Computed values

Calculations on La-doped m-ZrO2 (P21/c), 6.25 cat% La, with 1.56% compensating O vacancies (+2% biaxial strain relative to the polar phase's (111) plane, lowest-energy orientation for this phase, one Zr30La2O63 SQS cell) with r²SCAN+rVV10 yield an effective coordination number of La of 6.1, an average bond length of La of 2.376 Å, an effective coordination number of Zr of 6.6, an average bond length of Zr of 2.140 Å, an effective coordination number of O of 3.3 and an average bond length of O of 2.143 Å.
With r²SCAN+rVV10, we obtain for La-doped m-HfO2 (P21/c), 6.25 cat% La, with 1.56% compensating O vacancies (-2% biaxial strain relative to the polar phase's (001) plane, lowest-energy orientation for this phase, one Hf30La2O63 SQS cell) an effective coordination number of La of 5.9, an average bond length of La of 2.341 Å, an effective coordination number of Hf of 6.6, an average bond length of Hf of 2.109 Å, an effective coordination number of O of 3.3 and an average bond length of O of 2.113 Å.